Simulation summary

crystal, space group, system, theory, remark, result, measured
SnC2N2Se2, No. 2, at a pressure of 2 GPa, r2SCAN+rVV10, -, V/N 19 A^3/atom, -
Cu3Au-type MnPt3, -, ferromagnetic alignment, AM05, -, highest spin magnetic moment among all atomic sites 3.649 μ_B, "MnPt3 (Cu3Au type, Pm-3m): ordered moment 3.6 μB (for Mn, 77 K, atomically ordered)"
Ag2CuInS4 (silver copper indium sulfide), No. 40, -, r2SCAN, -, formation energy from the elements -0.3 eV/atom, -
Ca2PbO3 (calcium lead oxide), No. 164, -, LDA+U, -, directionally averaged hole effective mass (harmonic mean) 0.659 m_e, -
CsCuF6, R-3, +0.5% biaxial strain in the (10-10) plane, r2SCAN+SOC, -, effective mass of electrons 3.83 m_e, -
Rb2NaSbO4, No. 82, -, HSE06, -, formation energy from the elements -1.6 eV/atom, -
Co-Pd-Ni compound Co5Pd4Ni, No. 156, "ε_[1-100] = -1%, uniaxial", PET-OMat-S (machine-learned potential), -, total energy per atom referenced to zero strain 0.850 meV atom⁻¹; tension-positive uniaxial stress -2.110 GPa, -
InGeTe2, Fd-3m, -, PET-MAD-S 1.6 (machine-learned potential), -, "modulus of rigidity (Hill average) 23.99 GPa; isotropic Young's modulus in the Voigt–Reuss–Hill (VRH) scheme 60.75 GPa; ω_max(Γ) of the simulation cell 141.7 cm^-1; relative energy vs. R-3m ordering -0.062 meV atom⁻¹; Poisson's ratio (Voigt–Reuss–Hill average) 0.266; speed of sound (longitudinal, polycrystalline) 3.414 km s⁻¹", -
Sr-Ir-In compound SrIr2In9, No. 191, (11-20)-plane biaxial strain: -1.2%, r2SCAN, -, length of lattice vector a 8.878 Å; lattice parameter c 4.204 Å; volumetric mass density 8.616 g/cc; average distance from each atom to its closest neighbor 2.833 Å; shortest Sr–neighbor distance in the first coordination shell 3.743 Å; largest Sr–ligand distance in the first coordination shell 4.513 Å, -
S (sulfur), No. 2, -, r2SCAN+D3(BJ), -, effective mass of electrons 1.09 m_e, -
SiHBr3, No. 173, at a pressure of 2 GPa, PET-OMAD-S+D3(BJ) (machine-learned potential), -, frequency of the lowest Γ-point optical mode (negative values denote imaginary frequencies) 49.98 cm^-1, -
ScRh2PtB (scandium rhodium platinum boride), No. 123, -, HSE06, doubtful: it includes the strain energy of another functional's geometry, formation energy from the elements -1.0 eV/atom, -
KAgGe2H6, Pm, -, PBEsol, -, polycrystalline transverse sound velocity 1.169 km s⁻¹; ΘD (elastic) 151.1 K, -
Cd4HgZnSe6, P3m1, -, B3LYP, -, calculated bandgap energy 1.4 eV, -
ordered Mo0.25W0.75Te2, No. 2, -, HSE06+D3(BJ), -, calculated bandgap energy 0.0 eV, -
Cs2VBr4I2, No. 139, -, SevenNet-l3i5 (machine-learned potential), without LO-TO splitting, highest-frequency Γ mode without LO–TO splitting 218 cm^-1, -